{"compound": "glassy InGaZnO4", "system": "O atom (bonded to 1 Ga and 2 Zn; to 2 Ga and 1 Zn without the defect; 1.70 Å from the defect) at an O vacancy holding one H (charge +1; as H on metal; the missing O was bonded to 2 Ga and 2 Zn; nearest metals Zn at 1.7 Å, Ga at 1.7 Å, Ga at 2.3 Å, Zn at 2.6 Å and Zn at 3.6 Å)", "method": "DFT-r2SCAN", "remark": "such values missed their lab check; a learned potential made the glass", "¹⁷O quadrupole coupling C_Q (eQV_zz/h) [MHz]": 3.93, "quadrupolar asymmetry": 0.71}
{"compound": "a-SiO2 functionalized with OH at 4.1 groups/nm²", "system": "Mo atom (in a molecule with no bond to the surface; bonded to 12 C) of intact adsorbed Mo(C6H6)2, adsorption density 0.69 nm⁻²", "method": "r2SCAN+rVV10", "remark": "one small patch, and a learned potential made the glass; the surface is metastable, as it has a lower form", "smallest bonded Mo–C distance [angstrom]": 2.27, "longest Mo-C bond distance [angstrom]": 2.31, "height along the surface normal, measured from the adsorbate-free slab's topmost heavy atom [angstrom]": 1.4}